Relaxed structures from a DFT study of one V atom on free-standing monolayer 1T-HfSe2 with one Se vacancy in the upper face

They can include metastable forms and reference structures, such as a clean host or a free molecule. Learned potentials proposed many of the starting structures, and made any amorphous part.

A slab (Hf16Se31V, net moment 1 μB), relaxed in r2SCAN+rVV10:
48
Lattice="15.019 0 0 -7.5095 13.0068 0 0 0 17" pbc="T T F"
Se 5.564 11.86 6.681
Se 0.084 2.193 6.843
Se -5.549 11.948 6.844
Se 11.152 2.204 6.883
Se 7.505 8.52 6.882
Se 3.812 2.177 7.046
Se -1.882 5.401 6.981
Se 1.948 5.392 7.017
Se -3.753 8.643 6.98
Se 3.781 8.591 6.966
Se 0.021 8.66 6.997
Se -1.846 11.963 7.018
Se 1.841 11.95 6.968
Se 7.497 2.178 7.089
Se 5.654 5.368 7.09
Se 9.372 5.388 7.053
Hf 13.142 1.095 8.133
Hf 7.539 10.798 8.132
Hf 1.922 1.086 8.42
Hf 3.772 10.824 8.381
Hf 0.018 4.343 8.512
Hf -1.864 7.572 8.53
Hf -3.718 10.814 8.512
Hf 9.404 1.088 8.567
Hf 11.276 4.321 8.565
Hf 1.896 7.584 8.556
Hf 5.663 7.565 8.566
Hf 9.397 7.569 8.565
Hf 0.029 10.823 8.556
Hf 5.663 1.061 8.661
Hf 3.771 4.338 8.66
Hf 7.521 4.317 8.698
Se 13.217 3.062 9.971
Se 5.724 9.897 10.01
Se 9.279 9.882 9.971
Se 3.948 12.98 10.01
Se 1.821 3.144 10.09
Se -3.723 6.498 10.116
Se 0.012 6.472 10.091
Se -1.879 9.746 10.091
Se 1.961 9.78 10.068
Se -3.856 12.978 10.091
Se 5.644 3.236 10.232
Se 9.466 3.215 10.169
Se 3.773 6.538 10.161
Se 7.538 6.556 10.17
Se 0.061 12.97 10.16
V 6.485 12.39 10.319

A slab (Hf16Se31V, net moment 1 μB), relaxed in r2SCAN+rVV10:
48
Lattice="15.019 0 0 -7.5095 13.0068 0 0 0 17" pbc="T T F"
Se -5.568 11.886 6.681
Se -0.087 2.218 6.842
Se 5.545 11.973 6.842
Se 3.861 2.23 6.878
Se 7.509 8.548 6.878
Se 11.204 2.203 7.042
Se -1.952 5.418 7.015
Se 1.877 5.426 6.978
Se -3.784 8.618 6.964
Se -0.025 8.686 6.994
Se 3.749 8.668 6.978
Se -1.846 11.975 6.964
Se 1.841 11.988 7.015
Se 7.518 2.203 7.085
Se 5.642 5.414 7.051
Se 9.361 5.394 7.085
Hf 1.873 1.122 8.132
Hf 7.474 10.823 8.132
Hf 13.092 1.113 8.418
Hf -3.779 10.853 8.381
Hf -0.023 4.371 8.508
Hf 1.858 7.598 8.527
Hf 3.712 10.841 8.509
Hf 5.611 1.113 8.563
Hf 3.74 4.347 8.562
Hf -1.904 7.612 8.553
Hf 5.615 7.595 8.562
Hf 9.351 7.591 8.563
Hf -0.035 10.85 8.553
Hf 9.351 1.087 8.657
Hf 7.494 4.344 8.693
Hf 11.243 4.365 8.657
Se 3.559 0 10.01
Se 1.797 3.088 9.967
Se -5.731 9.925 10.01
Se 5.734 9.906 9.967
Se -1.826 3.17 10.088
Se -0.016 6.498 10.089
Se 3.719 6.524 10.114
Se -1.966 9.806 10.065
Se 1.874 9.772 10.088
Se 3.851 13.003 10.088
Se 5.549 3.241 10.166
Se 9.371 3.261 10.226
Se -3.778 6.565 10.158
Se 7.478 6.581 10.166
Se -0.065 12.996 10.159
V -6.488 12.417 10.319

A slab (Hf16Se31V, net moment 3 μB), relaxed in r2SCAN+rVV10:
48
Lattice="15.019 0 0 -7.5095 13.0068 0 0 0 17" pbc="T T F"
V 13.098 3.299 6.552
Se 11.004 2.189 7.014
Se 3.894 2.25 7.123
Se 7.507 8.478 7.111
Se 0.053 2.075 7.164
Se 1.856 5.417 7.242
Se 9.377 5.402 7.243
Se -1.883 5.593 7.155
Se 7.483 2.169 7.265
Se 5.634 5.402 7.27
Se -3.752 8.676 7.269
Se -0.017 8.693 7.254
Se 3.756 8.674 7.266
Se -1.872 11.931 7.283
Se 1.868 11.924 7.257
Se -5.698 11.957 7.32
Se 5.715 12.012 7.368
Hf 2.162 1.235 8.583
Hf 12.864 1.338 8.593
Hf 7.511 10.489 8.556
Hf -0.102 4.28 8.748
Hf 11.316 4.325 8.756
Hf 3.743 4.405 8.829
Hf 5.571 7.514 8.838
Hf 9.467 7.479 8.848
Hf 1.832 7.574 8.788
Hf -3.745 10.823 8.806
Hf 0.02 10.839 8.824
Hf 3.738 10.849 8.808
Hf 5.731 1.082 8.871
Hf 9.366 1.092 8.868
Hf 7.53 4.319 8.877
Hf -1.869 7.615 8.89
Se 3.685 0.056 10.319
Se 11.312 0.051 10.321
Se 1.836 3.174 10.285
Se 5.701 9.784 10.302
Se 9.314 9.776 10.302
Se 13.147 3.202 10.421
Se 5.612 3.263 10.382
Se 9.417 3.277 10.374
Se -3.737 6.474 10.42
Se 0.006 6.463 10.356
Se 3.725 6.503 10.425
Se 7.512 6.507 10.38
Se -1.893 9.785 10.407
Se 1.894 9.758 10.373
Se 0.011 13.002 10.448

A slab (Hf16Se31V, net moment 3 μB), relaxed in r2SCAN+rVV10:
48
Lattice="15.019 0 0 -7.5095 13.0068 0 0 0 17" pbc="T T F"
Se 11.059 2.271 6.827
Se 7.494 8.446 6.827
Se 0.003 2.184 6.905
Se 3.83 2.214 6.898
Se -1.908 5.43 6.942
Se 9.338 5.394 6.947
Se -3.763 8.643 6.942
Se -5.619 11.921 6.905
Se 7.46 2.172 7.006
Se 1.903 5.441 6.965
Se 5.609 5.378 7.006
Se 0.009 8.679 6.977
Se 3.746 8.682 7.004
Se -1.848 11.938 6.965
Se 1.88 11.913 7.004
Se 5.708 11.969 7.259
Hf 2.041 1.181 8.308
Hf 12.956 1.431 8.269
Hf 7.716 10.508 8.269
Hf 9.341 1.106 8.547
Hf -0.013 4.388 8.483
Hf 11.192 4.419 8.537
Hf 5.626 7.54 8.546
Hf 9.421 7.487 8.537
Hf -1.876 7.591 8.488
Hf 1.861 7.566 8.543
Hf -3.718 10.805 8.483
Hf -0.029 10.839 8.543
Hf 5.673 1.065 8.596
Hf 7.48 4.321 8.606
Hf 3.757 4.384 8.596
Hf 3.629 10.769 8.592
V 6.049 12.166 9.802
Se 3.639 0.004 10.017
Se 1.821 3.153 10.017
Se 11.267 0.115 10.086
Se -1.873 3.274 10.06
Se 9.387 3.262 10.116
Se -3.733 6.518 10.125
Se -0.018 6.498 10.083
Se 7.516 6.502 10.116
Se -1.893 9.746 10.083
Se 5.731 9.704 10.085
Se -5.613 9.751 10.06
Se 5.61 3.241 10.151
Se 3.739 6.5 10.151
Se 1.859 9.747 10.173
Se -0.013 12.998 10.151

A slab (Hf16Se31V, net moment 3 μB), relaxed in r2SCAN+rVV10:
48
Lattice="15.019 0 0 -7.5095 13.0068 0 0 0 17" pbc="T T F"
V 15.016 0.001 6.702
Se 3.818 2.207 7.026
Se 11.196 2.207 7.025
Se -0.002 2.354 6.956
Se 7.507 8.597 7.026
Se -5.474 11.831 6.958
Se 5.468 11.831 6.955
Se -1.886 5.448 7.15
Se 1.881 5.449 7.149
Se 3.731 8.653 7.15
Se 1.848 11.916 7.15
Se 7.507 2.18 7.164
Se 5.64 5.415 7.163
Se 9.375 5.416 7.164
Se -3.735 8.653 7.151
Se -0.002 8.672 7.17
Se -1.853 11.916 7.151
Hf 1.978 1.144 8.441
Hf 13.037 1.143 8.44
Hf 7.507 10.722 8.443
Hf 5.654 1.068 8.712
Hf 9.361 1.069 8.71
Hf -0.001 4.377 8.718
Hf 3.752 4.366 8.71
Hf 11.266 4.366 8.711
Hf -1.88 7.589 8.726
Hf 1.875 7.59 8.725
Hf 5.603 7.575 8.71
Hf 9.41 7.575 8.712
Hf -3.723 10.82 8.721
Hf -0.001 10.841 8.726
Hf 3.72 10.821 8.72
Hf 7.508 4.336 8.767
Se 3.643 0.037 10.178
Se 11.372 0.037 10.177
Se 1.851 3.14 10.177
Se 13.163 3.14 10.176
Se 5.715 9.833 10.178
Se 9.299 9.834 10.178
Se 7.507 0.008 10.298
Se 5.608 3.241 10.267
Se 9.406 3.24 10.267
Se -0.002 6.49 10.295
Se 3.759 6.501 10.297
Se 7.507 6.53 10.267
Se 11.256 6.501 10.298
Se -1.892 9.763 10.296
Se 1.888 9.764 10.296
